DFT results

DFT-r2SCAN run on a-Si0.73Ba0.15La0.12O0.99N0.533 (remark: a learned potential made the glass) finished: static dielectric constant = 10.2
DFT-r2SCAN run on a-Si0.82Al0.18O0.488N0.948 (remark: a learned potential made the glass) finished: static dielectric constant = 7.96
DFT-r2SCAN run on amorphous Si50B44Na6 oxide (remark: a learned potential made the glass) finished: static dielectric constant = 4.08
DFT-r2SCAN run on a-Ta2O5–Nb2O5 (77 mol% Ta2O5, 23 mol% Nb2O5) (remark: a learned potential made the glass) finished: static dielectric constant = 20.4
DFT-r2SCAN run on amorphous P5Se51S44 (remark: a learned potential made the glass) finished: static dielectric constant = 6.32
DFT-r2SCAN run on Si37.2Al4.6O11.6N46.5 glass (remark: a learned potential made the glass) finished: static dielectric constant = 7.59
DFT-r2SCAN run on a-(SiO2)0.601(Y2O3)0.182(Al2O3)0.168(B2O3)0.049 (remark: a learned potential made the glass) finished: static dielectric constant = 8.32
DFT-r2SCAN run on a-Si0.69La0.21Al0.1O0.738N0.738 (remark: a learned potential made the glass) finished: static dielectric constant = 11.1
DFT-r2SCAN run on a-Si0.6Al0.4O1.518N0.188 (remark: a learned potential made the glass) finished: static dielectric constant = 5.58
DFT-r2SCAN run on a-Si0.91Sr0.09O0.588N0.882 (remark: a learned potential made the glass) finished: static dielectric constant = 7.25
DFT-r2SCAN run on a-(ZnO)0.52(SiO2)0.3(WO3)0.18 (remark: a learned potential made the glass) finished: static dielectric constant = 8.68
DFT-r2SCAN run on amorphous Hf51Ti35Lu14 oxide (remark: a learned potential made the glass) finished: static dielectric constant = 21.2
DFT-r2SCAN run on a-Si0.52La0.38Ca0.1O1.244N0.311 (remark: a learned potential made the glass) finished: static dielectric constant = 15.2
DFT-r2SCAN run on a-P11Te24Se58S7 (at.%) (remark: a learned potential made the glass) finished: static dielectric constant = 16.4
DFT-r2SCAN run on amorphous As46Ge24Se30 (remark: a learned potential made the glass) finished: static dielectric constant = 14.2
DFT-r2SCAN run on a-N46Si46H8 (ρ = 2.984 g/cm³) (remark: a learned potential made the glass) finished: static dielectric constant = 9.94